According to RPBE on rescaled r²SCAN geometries, the Mn_Ru-O_i pair in Ru (space group P6₃/mmc) (96-site supercell, 2.81 Å apart, sharing 3 host neighbours, O beside 4 Ru) (remark: not checked against measurements; the functionals find different magnetic states; may not be converged with the k-mesh) has a binding energy of the complex (positive if association is favoured) of -0.013 eV.

At the r²SCAN molecular dynamics level, one impact of a neutral 5 eV H atom on free monolayer of h-BN (incident along the normal, on a line that passes 0.71 Å from B at the top and 0.73 Å from N at the top, slab at 0 K, depths below the host's highest atom, negative above it) (remark: one trajectory, not a mean) shows a potential energy change at 14.2 fs of 1.09 eV, a potential energy change at 16.7 fs of 1.07 eV, a potential energy change at 19.1 fs of 0.96 eV and a potential energy change at 60.9 fs of 0.88 eV.

According to r²SCAN+rVV10, a surface N atom (bonded to 3 Al, and to C of the adsorbate; level with the adsorbate-free surface's top heavy atom) beside reacted W(CO)6 (split into C6O5W (on Al and N) and O (on Al)) on bare, unpassivated (101̄0) AlN (coverage 1.08 per nm²) (remark: other products may be lower) has a smallest bond length d(N–Al) of 1.91 Å, a distance from N to its farthest bonded Al neighbor of 1.98 Å and a bond length between surface N and adsorbate C of 1.40 Å.

At the one-shot HSE06 on r²SCAN+rVV10 orbitals and geometries level, a polar o-phase (Pca21) Hf₀.₅Zr₀.₅O₂ (111) film with 6 layers of metal ions and vacuum on both sides (polar axis c, Hf and Zr in alternate planes, 1×2 cell, with 2 × (OH⁻ added on the positive face and H⁺ added on the negative face), doped with 1 Si for Hf per 91 Å² cell, dopants in the outermost cation layer at the polarization's negative face) (remark: not checked against measurements; sensitive to the arrangement of H; the k-mesh can miss a band edge) shows an ionization energy at the positive polar face of 7.35 eV, an ionisation potential at the negatively polarised face of 7.02 eV, an Eea (positively polarised face) of 2.02 eV, an EA (negative polar face) of 1.68 eV and a calculated band gap Eg (counting any surface states) of 5.33 eV.

According to rev-vdW-DF2, subsurface interstitial Cl under the Mo(111) surface (1.9 Cl atoms/nm², most stable site 2.15 to 4.3 Å deep) (remark: this method missed its lab check on pure metals) has a chlorine incorporation energy for μ_Cl = E(HCl) − ½ E(H₂) (gas-phase references, negative if exothermic) of 5.98 eV and an energy referenced to chlorine adsorbed on the surface of 8.13 eV.

At the ωB97M-V//r²SCAN+rVV10 level, the reaction Ru(dmbd)(CO)3 → Ru(dmbd)(CO)2* + CO (neutral ligand's displacement; dmbd = 2,3-dimethylbutadiene) on β-Si₃N₄(0001) surface with 6.0 NH₂/nm² and 6.0 NH/nm² (1.50 nm² cell) (remark: not checked against measurements) shows an activation energy of the reverse step, largest rise from a minimum to a saddle of 1.11 eV.

According to LAK on r²SCAN geometries, an O atom (bonded to 1 In and 3 Zn; 3.20 Å from the defect) at an O vacancy (charge 0; the missing O was bonded to 1 In and 3 Zn; nearest metals Zn at 1.8 Å, Zn at 1.9 Å, In at 2.2 Å, Zn at 2.8 Å and Zn at 3.4 Å) in amorphous indium zinc oxide with an atomic In:Zn ratio of 1:3 (remark: such values missed their lab check; a learned potential made the glass) has a NQCC C_Q for ¹⁷O of 3.12 MHz.

At the hybrid DFT (HSE06) level, interstitial H next to interstitial H in cubic Y2O3 (space group Ia-3) (charge -1, spin 1/2, about C3 symmetry, nucleus: Y with 6 O at 2.26 to 2.32 Å and 1 H at 2.46 Å, 2.46 Å from the atom with the most spin, mean of 3 alike) (remark: this charge is never the stable one) shows a Voronoi spin population of the atom of -0.003 electrons, a PAW-sphere s spin population of the atom of -0.002 electrons, a p-projected spin magnetization within the atom's PAW sphere of -0.003 electrons, an integrated d spin density inside the atomic PAW sphere of -0.003 electrons and a f-orbital spin population in the atom's PAW sphere of 0.003 electrons.